DFT results

crystal & system & theory & remark & Fermi level above the conduction band edge (undoped host with as many electrons in rigid bands) [eV] & density of states at the Fermi level (undoped host with as many electrons in rigid bands) [per eV per cm³] \\
\hline
cubic SrTiO3 (Pm-3m) with a 6.25% Sb fraction on the Ti sublattice (1.0×10²¹ cm⁻³) & periodic array of neutral dopants, at the undoped r2SCAN lattice, no spin-orbit coupling & HSE06 on r2SCAN geometries & not checked against measurements; forms that distort the whole host were lower & 0.167 & 1.1e+22 \\